crystal & symmetry & system & theory & remark & result \\
\hline
Heusler InAu$_2$Hf & - & Zn incorporated on the In sublattice, 1 in 8 & r2SCAN & - & lattice constant a 6.711 Å; mean distance from the doped site to its 8 nearest neighbours 2.776 Å; change in volume per atom -1.066 % \\
monoclinic Sn$_4$Ni$_4$Cu$_6$AgIn & C2/m & - & PET-OMat-S (machine-learned potential) & - & bulk modulus 97 GPa \\
Al4P2AsSb & Amm2 & neutral As-on-Sb antisite, 48-atom cell, from the pure elements & r2SCAN+D4 & doubtful: it includes the strain energy of another functional's geometry & formation energy -1.12 eV \\
rhombohedral Po(10$\bar{1}$0) surface & R$\bar{3}$m & 6.9 Å film & N12-SX & doubtful & work function 4.48 eV \\
MoSi2-type AlAu$_2$ & - & As incorporated on the Al sublattice, 1 in 9 & r2SCAN & - & lattice constant a 3.386 Å; lattice constant c 8.705 Å; mean distance from the doped site to its 14 nearest neighbours 3.007 Å; change in volume per atom 1.580 % \\
cubic AlCuPtMn(110) surface & F$\bar{4}$3m & 6.4 Å film & vdW-DF-cx & - & work function 4.54 eV \\
tetragonal ordered Mg$_{1.5}$Cd$_{0.5}$Sc$_3$Ag & I4mm & - & MACE-MPA-0 (machine-learned potential) & - & shear modulus (Hill average) 30.15 GPa; Young's modulus (Hill average) 76.97 GPa; highest zone-centre vibration of the computed cell 244.7 cm⁻¹; energy of mixing from Mg2Sc3Ag and Cd2Sc3Ag in the P4/mmm structure -1.801 meV/atom; Poisson's ratio (Hill average) 0.277; longitudinal speed of sound in a polycrystal 4.808 km/s \\
monoclinic La$_4$N$_2$O$_3$(010) surface & C2/m & 5.5 Å film & PBEsol & - & ionization energy 2.87 eV \\
trigonal Al$_2$Cu$_8$NiRu & P3m1 & - & HISS & - & density of states within about 0.4 eV of the Fermi level 0.305 states/eV per atom \\
Zr2C & R-3m & - & HSE06 & - & calculated band gap 0.00 eV \\
trigonal Cu$_3$AgTi$_2$(11$\bar{2}$0) surface & P3m1 & 4.0 Å film & r2SCAN & - & density of states within about 0.2 eV of the Fermi level 0.885 states/eV per atom \\
U2Ir2In & P4/mbm & Cd substituting for In, 1 in 6 & r2SCAN & - & density of states within about 0.4 eV of the Fermi level 1.288 states/eV per atom; spin polarisation near the Fermi level 45.88 %; net spin moment of the cell 21.49 μB; largest spin moment on one atom 1.840 μB \\
ε-Ni$_3$N(11$\bar{2}$0) surface & - & 11.4 Å film & r2SCAN & - & work function 4.55 eV \\
tetragonal ordered Sr$_{0.25}$Ca$_{0.75}$Mg & P4/mmm & - & MACE-MPA-0 (machine-learned potential) & - & formation energy -0.07 eV/atom \\
tetragonal MgKRbH$_4$(100) surface & I4mm & 6.1 Å film & r2SCAN+rVV10 & - & electron affinity 0.69 eV \\
tetragonal Al$_2$Cu$_3$Au(001) surface & I4$_1$/amd & 5.7 Å film & HSE12s & - & calculated band gap 0.00 eV \\
rhombohedral In$_2$TlScCl$_6$ & R3 & Zn incorporated on the Tl sublattice, 1 in 4 & PBEsol & - & net spin moment of the cell 1 μB; largest spin moment on one atom 0.202 μB \\
Sr3Ni4Cu4 & I-42m & Y substituting for Sr, 1 in 9 & r2SCAN+rVV10 & doubtful: the average over energy may be far from the value at the Fermi level itself, and can even change the other way & density of states within about 0.4 eV of the Fermi level 0.420 states/eV per atom \\
trigonal ordered PbSn$_2$Se$_{2.5}$Te$_{0.5}$ & P3m1 & neutral Pb interstitial, 36-atom cell, from the pure elements & PBEsol & doubtful: a label or description may not fit the structure that was computed & formation energy 2.21 eV \\
ZrTiSi & P4/nmm & (100) surface, 3.8 Å film & BEEF-vdW & - & surface energy 2.19 J/m2 \\
monoclinic ordered Al$_{0.75}$Ga$_{0.25}$SI & Cm & - & BEEF-vdW & - & volume 32.7 Å³/atom \\
Ba3Sr3Ta2N6 & Pm & - & PET-MAD-S 1.6+D3(BJ) (machine-learned potential) & - & elastic Debye temperature 228.2 K \\
CaZrAs2O8 & C2/m & - & BEEF-vdW & - & mean electron effective mass 0.85 m_e \\
monoclinic ordered MoS$_{1.5}$Te$_{0.5}$ & C2/m & 2D sheet, 1 layer & r2SCAN+D3(BJ)-ATM & doubtful & ionization energy 5.13 eV \\